Computed values

SnS grown at 500 °C (anion share 0.9) with Na at a doping level of 10^20.2 cm⁻³ by VASP (PBEsol with hybrid band edges) => log₁₀ of the hole density in cm⁻³ 20.20, acceptor ionisation energy 0.00140 eV, compensating charge density (log10 of the value in cm⁻³) 16.11, log10 concentration at the solubility limit (at./cm³) 20.20, solute supersaturation Δμ 0.000227 eV
CdTe grown at 1000 °C (anion share 0.6) with Li at a doping level of 10^20.6 cm⁻³ by our DFT code (r²SCAN) => log₁₀ of the hole density in cm⁻³ 19.69, acceptor ionisation energy 0.0498 eV, log10 concentration at the solubility limit (at./cm³) 21.39, solute supersaturation Δμ -0.129 eV
AlSb grown at 700 °C (anion share 0.9) with Zn at a doping level of 10^18.7 cm⁻³ by VASP (PBEsol with hybrid band edges) => log₁₀ of the hole density in cm⁻³ 18.70, acceptor ionisation energy 0.0335 eV, solute supersaturation Δμ -0.432 eV
ZnTe grown at 1000 °C (anion share 0.45) with P at a doping level of 10^18.25 cm⁻³ by VASP (PBEsol with hybrid band edges) => log₁₀ of the hole density in cm⁻³ 18.10, compensating charge density (log10 of the value in cm⁻³) 15.36, solute supersaturation Δμ -0.484 eV